crystal; symmetry; method; net spin moment [μB per atom]
Sr2UN3Cl; P-6m2; DFT-r2SCAN; 0.00